| compound | space group | system | theory | remark | result |
|---|---|---|---|---|---|
| bare Co(0001) surface | - | reaction [C6H5N]H* + CoCp2 → [C6H5N]Co(C5H5)* + CpH (CoCp2 = bis(cyclopentadienyl)cobalt) at a full inhibitor layer of aniline (bound by aniline → C6H6N* + ½ H2; 2.0 per nm²), less one molecule per cell,, A = 1.47 nm², P = 10 Pa | transition-state theory on rev-vdW-DF2//r²SCAN+rVV10 | not checked against measurements; a structure isn't fully relaxed; from a constrained structure, not a true saddle; with estimated vibrations | log10 of the surface reaction rate constant relative to the adsorbed state, k in s⁻¹, T = 250 °C -15.9 |
| hydroxylated α-Al2O3(0001), with 5.1 terminal OH and 5.1 bridging OH per nm² | - | reaction O-H* + Hf(NEtMe)4 → O-Hf(NEtMe)3* + HNEtMe (first ligand exchange), 1.37 nm² cell | r²SCAN+rVV10 | - | new Hf-O bond length in the product 1.94 Å |
| CH2CHCHCH2 adsorbed on Ir(211) | - | - | rev-vdW-DF2 | - | ΔZPE_ads 0.03 eV; net Bader charge of the adsorbate -0.15 e; work function change upon adsorption at one adsorbate per 1.09 nm² -0.68 eV; harmonic ν_max of the adsorbate 3036 1/cm |
| gas-phase reaction Al(CH3CH(CH2)CH3)2F → Al(CH3CH(CH2)CH3)F + CH3CH(CH2)CH3 | - | - | a collision-limit estimate on PBE0-D3(BJ) with Lindemann falloff | not checked against measurements | log10 of an upper bound on the rate constant in s⁻¹ at 300 °C, in 100 Pa of N2 -8.0 |
| NH2-terminated α-cristobalite SiO2(101) (4.9 NH2/nm²) | - | band of the rock of CH3 bonded to N (mixed with the rock of CH3 bonded to C; the higher in wavenumber of 2 such; 2 modes per cell) at the reacting site after the step N-H* + Hf(NEtMe)4 → N-Hf(NEtMe)3* + HNEtMe, slab model with a cell area of 1.6 nm² | r²SCAN+rVV10 | one of several forms of this termination; the product may have lower forms | participation of the named motion in the band 38 % |
| rhombohedral bismuth telluride | - | Cu_Bi defect, optimal growth conditions for doping, Cu at -0.14 eV and Bi at -0.67 eV on a chemical-potential scale where the pure elements are 0 | r²SCAN+rVV10 with HSE06 band edges | not checked against measurements | energy of formation for net charge -2 with the electron chemical potential at the VBM 1.41 eV; energy of formation for net charge -4 with the electron chemical potential at the VBM 3.92 eV; formation energy for E_F in the middle of the band gap 0.57 eV |
| beta-silicon nitride | P63/m, hexagonal | Zn_Si defect, charge -1, spin 1/2, about Cs symmetry, nucleus: N with 3 Si at 1.72 to 1.74 Å, 2.77 Å from the atom with the most spin, mean of 2 alike | DD-PBE0 on HSE06 geometries | - | ¹⁴N isotropic hyperfine coupling constant 1.02 MHz; dipolar hyperfine coupling T of ¹⁴N (A∥ = A_iso + 2T) 1.23 MHz; quadrupolar coupling constant C_Q for nitrogen-14 -2.33 MHz; spin density integrated over the atom's Voronoi cell 0.018 electrons |
| one gallium atom on an unsupported 1T-phase ZrS2 monolayer with one sulfur vacancy on the upper side | - | - | HSE06+rVV10 on r²SCAN+rVV10 geometries | the same calculation in r2SCAN+rVV10 missed its lab check; a site away from the opening is lower | E_ads at the most favorable site, referenced to the isolated atom, positive for binding 2.41 eV; energy at the most stable site relative to an adatom on the pristine sheet 0.01 eV |
| gas-phase dissociation GeH2MeCl⁺ → GeH2Me + Cl⁺ | - | - | ωB97M-V//ωB97X-D3(BJ) | not checked against measurements | fragmentation energy at 0 K 7.04 eV |
| CH2CCH2 adsorbed on the N termination of epsilon-TaN(10-11) | - | - | optB88-vdW//rev-vdW-DF2 | the same calculation in rev-vdW-DF2 missed its lab check | binding energy to the surface (negative if bound) -3.39 eV; formation energy (reference species: CH4(g), H2(g)) 1.25 eV |
| In-Zn-O in the amorphous phase (In:Zn at. ratio 1:5) | - | O vacancy (charge +1; the missing O was bonded to 1 In and 4 Zn; nearest metals Zn at 2.0 Å, Zn at 2.0 Å, Zn at 2.0 Å, In at 2.5 Å and Zn at 2.7 Å) | HSE06 | not checked against measurements; a learned potential made the glass; it may ionize in a larger cell | energy with respect to the mean of the two adjacent charge states (positive means this state is never stable) 1.40 eV |
| aluminum | Fm-3m, cubic | Mn_Al–F_Al pair (with F off-center), supercell of 108 sites, pair distance 3.41 Å, ideal sites 3.99 Å apart, 2 shared host neighbours, F with 3 neighbouring Al | RPBE on rescaled r²SCAN geometries | the same calculation in r2SCAN missed its lab check on indium's pairs in Cu and Ag; takes r2SCAN's k-mesh correction, which is too large for this functional; may include binding to the vacancy beside F; may not be converged with the k-mesh | binding energy of the complex (positive if association is favoured) 0.096 eV |
| gas-phase dissociation CF3CH2 → CH2=CF2 + F | - | parent molecule: 2,2,2-trifluoroethyl radical | PBE0-D3(BJ)//ωB97X-D3(BJ) | not checked against measurements | D_0 2.69 eV |
| Si0.5Ge0.5(100) 2×1 with a single F bonded to each dimer atom | - | etch step F(g) → F (on its neighbour Si), with the surface's Si-Si parted (the first reaction of F• near the Ge-Si dimer bond of (*Ge)2(*SiF)GeF), in-plane supercell area: 1.22 nm2 | r²SCAN+rVV10 | its electronic state is in doubt; one random arrangement of the alloy; the etchant has already bound at the start; the saddle may be that of another motion | zero-point vibrational energy correction to the reaction barrier from the path's starting geometry -0.02 eV; difference in zero-point vibrational energy between the transition state and the separated reactants 0.03 eV |
| fcc silver | - | vacancy-mediated zirconium diffusion on the silver sublattice, path: the lowest for long-range travel | PBEsol | a rival form or path lies close; this method missed its lab check | migration barrier at a hydrostatic volumetric strain of -1.5% 0.747 eV; migration barrier at a hydrostatic volumetric strain of +1.5% 0.735 eV; minimum hopping barrier among orientations at ε_biaxial = -2% in the (111) plane 0.715 eV; minimum hopping barrier among orientations at ε_biaxial = +2% in the (111) plane 0.677 eV; diffusion barrier for the most favourable orientation under uniaxial [100] loading, strain -1% 0.713 eV; diffusion barrier for the most favourable orientation under uniaxial [100] loading, strain +1% 0.680 eV |
| an isolated pair of neutral B and Ga atoms | - | lowest electronic state found, relative to the separate atoms | scalar-relativistic r²SCAN | not checked against measurements | interatomic potential at 0.35 Å 885.1 eV; interatomic potential at 0.4 Å 641.1 eV; interatomic potential at 0.45 Å 469.2 eV; interatomic potential at 0.5 Å 343.9 eV; interatomic potential at 0.6 Å 188.0 eV; interatomic potential at 0.7 Å 109.0 eV |
| bare Ru(0001) surface | - | RuO4 adsorbed on a full inhibitor layer of methanethiol (bound by MeSH → CH3S* + ½ H2; 6.3 per nm²), 1.57 nm² periodic slab model | r²SCAN+rVV10 | not checked against measurements; the adsorbed precursor is ionized, so this holds only at about one per cell | molecular adsorption energy (negative if bound) -1.70 eV |
| 4H-silicon carbide | P63mc, hexagonal | Al_C defect, 4H structure, h site of the C sublattice, defect charge -1, scattering by free carriers omitted, mean over directions | r²SCAN + T-matrix and Boltzmann transport | this method missed its lab check on dopants that give free carriers; the defect's scattering is probably a little low | critical defect concentration for a 10% drop in κ_L at room temperature 4.5e+18 cm⁻³; critical defect concentration for a 50% drop in κ_L at room temperature 9e+19 cm⁻³ |
| Si_ad on Ni/Si-terminated L1_2-Ni3Si(111) | - | unreconstructed surface | RPBE | the same calculation in r2SCAN missed its lab check on pure metals' adatoms; uses lower magnetic states in which it wasn't relaxed | migration energy 0.64 eV; activation energy Q for diffusion, formation plus migration, at exact stoichiometry and 300 °C 1.46 eV |
| the gas-phase dissociative ionization e⁻ + SeH(OMe) → SeH⁺ + OCH3 + 2 e⁻ | - | - | r²SCAN-D4//ωB97X-D3(BJ) | not checked against measurements | thermochemical reaction threshold ΔE(0 K) 11.77 eV |
| a-InGaZnO4 obtained at a quenching rate of 3 K ps⁻¹ | - | O atom (neighbours Ga at 1.82 Å (which has 4 O), Zn at 2.04 Å (4 O), In at 2.14 Å (6 O), Zn at 2.24 Å (4 O)), defect-free, melt-quenched sample 3, broadened by 1 eV, energy scale aligned to the experimental peak of ZnO | LAK with a full core hole on r²SCAN geometries | not checked against measurements; a learned potential made the glass | oxygen K-edge photoabsorption cross section at peak 1 of 2 1.34 Mb; O K-edge XAS peak cross-section (peak 2 of 2) 0.51 Mb |
| RuCl4 + BH3 → RuHCl3 + BH2Cl (gas-phase ligand exchange) | - | - | ωB97M-V//ωB97X-D3(BJ) | not checked against measurements; a ground state's spin is unsure | enthalpy change of the reaction at 298 K -85.4 kJ mol⁻¹; ΔG of reaction at 100 °C and 1 bar -94.6 kJ mol⁻¹; ΔG of reaction at 200 °C and 1 bar -97.3 kJ mol⁻¹; ΔG of reaction at 300 °C and 1 bar -100.1 kJ mol⁻¹; ΔG of reaction at 400 °C and 1 bar -103.0 kJ mol⁻¹ |
| N_O defect in a-Ga-Zn-O (Ga/Zn = 5/1) | - | O site originally coordinated by three Ga atoms at 1.86, 1.89 and 1.98 Å | DD-PBE0 | a learned potential made the glass; not checked against measurements, and a related check on crystals missed; one site in one model; may include the glass's own relaxation | transition level (+/−) below E_c 2.32 eV; transition level (+/−) above E_v 2.32 eV |
| Mg at the coincidence interface of Cu(111) with N-terminated WC-type TaN(0001) | - | one solute atom per 0.66 nm², matched at 4:3 surface cells, rotated by 30°, TaN strained by -0.6% and -0.6% | PBEsol | the same calculation in r2SCAN missed its lab check; an idealized interface, with no sites tried inside the TaN; the fracture surfaces are metastable | effect of solute on work of separation, per solute atom, Rice-Wang (positive = cohesion-enhancing, negative = embrittling), Cu-side fracture surface carrying the solute 0.45 eV |
| H interstitial in amorphous In-Sn-O (In:Sn = 9:1) | - | realization no. 5 of the 153-atom cell, electron chemical potential at the CBM, atomic reference ½H2 | DD-PBE0 | a learned potential made the glass; not checked against measurements | lowest defect formation energy over all sites, charge state +1 -1.16 eV; formation energy at the most stable site in charge state -1 (hydride only at charge -1) 1.34 eV; formation energy at the energetically preferred site for a hydroxyl beside a pair of trapped electrons, net charge -1 0.72 eV |
| β-ZrF4(100) slab | - | reaction Zr* + 4 F* + Al(CH3)3(g) → Zr vacancy + ZrF3(CH3)(g) + AlF(CH3)2(g) at a top Zr atom (originally bonded to 6 F), in-plane supercell area: 1.54 nm2 | RPBE//r²SCAN+rVV10 | r2SCAN+rVV10 missed its lab check on which materials etch | overall ΔE per removed atom 0.91 eV |
| aluminum antimonide | F-43m, cubic | O_Sb defect | DD-RSH-CAM | a further charge may be stable; this method missed its lab check | highest thermodynamically stable charge state 1 e |
| 4-atom copper cluster on the (110) surface of silicon, each top Si atom capped by one H | - | unreacted with the surface | rev-vdW-DF2 | the same calculation in r2SCAN+rVV10 missed its lab check; rests on an intact structure that is metastable against reacting with the surface | energy of the heaped or upright form less the flat-lying form -0.27 eV |
| In-doped layered hexagonal AlN (33.3% of cation sites, layers held flat) | - | lattice-matched in plane to wurtzite (0001), biaxially strained by -2%, one SQS supercell (Al32In16N48) | r2SCAN | not checked against measurements | ΔE relative to the wurtzite film 640.7 meV per formula unit |
| CaRh2B2 | Fddd, orthorhombic | r2SCAN-relaxed structure, a < b < c | HSE06 | - | ballistic conductance per unit area across the (111) plane 0.163 ×10¹⁵ S/m² |
| O vacancy defect near the interface of an amorphous Al2O3 film with a β-Ga2O3(-201) substrate | - | interface 2, depth 0.7 Å into a-Al2O3, CN(Al) = 2, CN(Ga) = 2 | HISS | one site in one model; a metastable level in HSE06; the same calculation in HSE06 missed its lab check | (+1/0) charge transition level above the VBM of β-Ga2O3 4.46 eV |
| peroxide defect (q = +2) formed by hole self-trapping in amorphous Ga-Zn oxide with Ga:Zn = 1:5 | - | Fermi level at the conduction band minimum, against the perfect film | r2SCAN | a learned potential made the glass; not checked against measurements, and a related check on crystals missed | standard deviation over sites at the top of the valence band of the formation energy (charge +2) 0.25 eV |